{"formula": "magnesium orthovanadate", "sg": "#64", "case": "Co_V, 1 in 4", "xc": "DFT-r2SCAN", "substitution energy [eV]": 8.1}
{"formula": "AlLaGeO5", "sg": "#15", "case": "N_O (3-fold site), 1 in 20", "xc": "DFT-r2SCAN", "substitution energy [eV]": 5.5}
{"formula": "ScAgSe2 (scandium silver selenide)", "sg": "#160", "case": "As_Se (6-fold site), 1 in 14", "xc": "PET-MAD-S 1.6 (machine-learned potential)", "substitution energy [eV]": 1.4}
{"formula": "α-cristobalite silica", "sg": "#92", "case": "Be_Si, 1 in 8", "xc": "DFT-HSE06", "substitution energy [eV]": 7.1}
{"formula": "ordered Ga0.25Al0.75P0.5As0.5", "sg": "#115", "case": "Sn_Al (next to 4 As), 1 in 12", "xc": "AM05", "substitution energy [eV]": 1.5}
{"formula": "indium antimonide", "sg": "#156", "case": "Sn_Sb, 1 in 18", "xc": "r²SCAN+SOC", "remark": "doubtful: it includes the strain energy of another functional's geometry", "substitution energy [eV]": 0.8}
{"formula": "Pd5GaP (palladium gallium phosphide)", "sg": "#123", "case": "In_Ga, 1 in 4", "xc": "DFT-r2SCAN", "substitution energy [eV]": -0.1}
{"formula": "Hf5Ga2C3 (hafnium gallium carbide)", "sg": "#12", "case": "P_C (site 2 of 2), 1 in 9", "xc": "DFT-r2SCAN", "substitution energy [eV]": 0.7}